Simulation summary

formula; system; method; remark; result
reaction TaHCp2* → TaCp2* + H* on Si-terminated TaSi2(10-12); -; RPBE//rev-vdW-DF2; this method puts whole depositions too far uphill; reaction energy for separately adsorbed reactants and products 0.34 eV
clean bixbyite In2O3(111) surface; "C atom (in C2H5S; bonded to 2 H, C and S) of reacted EtSH (split into C2H5S (on In) and H (on O)), coverage = 0.56/nm2"; r²SCAN on r²SCAN+rVV10 geometries; other products may be lower; "atoms-in-molecules (AIM) charge on C in the ground state -0.08 e; net Bader charge of the core-ionized carbon atom, core-hole charge included -1.05 e; Bader electrons gained by the adsorbate upon core-hole creation (overestimates the charge transfer) 0.24"
CN* adlayer on ε-TaN(10-11) (N termination); A = 1.12 nm²; rev-vdW-DF2; -; "electron work function at a surface coverage of 0.9 nm⁻² 4.51 eV; average QTAIM (Bader) charge per adsorbate at 0.9 nm⁻² -1.40 e; electron work function at a surface coverage of 1.8 nm⁻² 4.75 eV; average QTAIM (Bader) charge per adsorbate at 1.8 nm⁻² -1.26 e; electron work function at a surface coverage of 3.6 nm⁻² 5.14 eV; average QTAIM (Bader) charge per adsorbate at 3.6 nm⁻² -1.33 e"
2H-WSe2 (P63/mmc) doped on the Se site to N/(N + Se) = 6.25% (2.0×10²¹ cm⁻³); non-SOC calculation, bulk layered phase, ordered array of charge-neutral dopants, undoped lattice constants from r2SCAN+rVV10; r²SCAN on r²SCAN+rVV10 geometries; "not checked against measurements; its carriers are neither clearly free nor bound; the valence band edge is ill-defined"; "energy shift upon doping of the lowest component of the split valence band maximum -0.419 eV; SW of the lowest VBM sublevel 51 %; ΔE on doping of the 2nd-lowest split VBM level 1.032 eV; spectral weight of the second-lowest sublevel of the split valence band edge 39 %"
α-cristobalite SiO2(101) with 4.9 single silanols per nm²; "B atom (in B2H5; bonded to 4 H and B) of the adsorbed product of the step O-H* + B2H6 → O-B2H5* + H2, coverage 0.61 per nm²"; r²SCAN on r²SCAN+rVV10 geometries; the product may have lower forms; "atoms-in-molecules (AIM) charge on B in the ground state 1.80 e; net Bader charge of the core-ionized boron atom, core-hole charge included -0.14 e; Bader electrons gained by the adsorbate upon core-hole creation (overestimates the charge transfer) 0.15"
gaseous RhClBr2; name: dibromochlororhodium; binary-encounter-Bethe (BEB) theory on Hartree-Fock orbitals with an ωB97M-V threshold; "not checked against measurements; Hartree-Fock's electronic state may differ from DFT's; a ground state's spin is unsure"; "rate coefficient for ionization by electron impact (Maxwell–Boltzmann distribution, k_BT_e = 2 eV) 3.7e-16 m³/s; rate coefficient for ionization by electron impact (Maxwell–Boltzmann distribution, k_BT_e = 3 eV) 3.2e-15 m³/s; rate coefficient for ionization by electron impact (Maxwell–Boltzmann distribution, k_BT_e = 5 eV) 2.2e-14 m³/s; rate coefficient for ionization by electron impact (Maxwell–Boltzmann distribution, k_BT_e = 10 eV) 1.1e-13 m³/s"
β-gallium sesquioxide; As_O center, threefold-coordinated O site with two tetrahedral Ga neighbors, -1 charge state, As displaced off-site, free-carrier scattering neglected, defect concentration 1×10²⁰ cm⁻³, directionally averaged; r²SCAN + T-matrix and Boltzmann transport; "this method missed its lab check on dopants that give free carriers; the defect's scattering is probably a little low"; "κ_lat at 300 K with boundary scattering (L = 20 nm) 4.90 W m-1 K-1; κ_lat at 300 K with boundary scattering (L = 100 nm) 7.41 W m-1 K-1; κ_lat at 300 K with boundary scattering (L = 1000 nm) 11.0 W m-1 K-1"
amorphous Ga-Zn oxide (Ga:Zn = 5:1); "O atom (bonded to 3 Ga; to 4 Ga without the defect; 2.26 Å from the defect) at an O vacancy holding two H (charge 0; as two H on metals; the missing O was bonded to 2 Ga and 2 Zn; nearest metals Zn at 1.8 Å, Ga at 2.0 Å, Ga at 2.1 Å, Zn at 2.3 Å and Ga at 3.3 Å)"; r2SCAN; "not checked against measurements; a learned potential made the glass; with the core hole its sign may differ"; "initial-state O 1s core-level binding energy shift relative to the O average in the defect-free film -0.23 eV; initial-state ΔBE(O 1s) vs. the same atom without the defect -0.05 eV"